First-principles data

According to r²SCAN, YHfCu (I4/mmm) has a states at the Fermi level of 0.38 per eV per atom.
At the r²SCAN level, NiPt₂ (P2₁/c) shows a states at the Fermi level of 0.85 per eV per atom.
According to r²SCAN, NiCu₂ (Cmcm) has a states at the Fermi level of 0.38 per eV per atom.
At the r²SCAN level, MgNi9In2 (R-3m) shows a states at the Fermi level of 0.74 per eV per atom.
According to r²SCAN, CaPdPtAl₅ (Imm2) has a states at the Fermi level of 0.28 per eV per atom.
At the r²SCAN level, Ni₂Cu₃Au₂ (C2/m) shows a states at the Fermi level of 0.44 per eV per atom.
At the r²SCAN level, Sr3AgAl3Ge2 (P-62m) shows a states at the Fermi level of 0.21 per eV per atom.
At the r²SCAN level, EuCdPb (P6₃mc) shows a states at the Fermi level of 0.13 per eV per atom.
At the r²SCAN level, Co₈IrS₈ (Fm3̄m) shows a states at the Fermi level of 0.28 per eV per atom.
At the r²SCAN level, Y2CuAg (Fm-3m) shows a states at the Fermi level of 0.56 per eV per atom.
At the r²SCAN level, Hf₂CuIn (I4/mmm) shows a states at the Fermi level of 0.54 per eV per atom.
According to r²SCAN, Y₂Mg₃Au₉ (C222) has a states at the Fermi level of 0.39 per eV per atom.